DFT results

Formula & Space group & System & Functional & Result \\
\hline
TiHf2O6 & C222, no. 21 & +2.4% shear strain between [100] and [010] & PET-OMat-S (machine-learned potential) & E_strain 0.707 meV/atom; shearing stress 0.398 GPa \\
Nb2TaN3 & C2/m, no. 12 & - & GGA-PBEsol & volume 10.5 Å^3/atom \\